First-principles data

Compound & Symmetry & Method & Mixing enthalpy with respect to Ima2 Ba$_2$In$_2$O$_5$ and Ima2 Sr$_2$In$_2$O$_5$ [meV per atom] \\
\hline
BaSrIn$_2$O$_5$ & Cm, No. 8 & PBE & 10.00 \\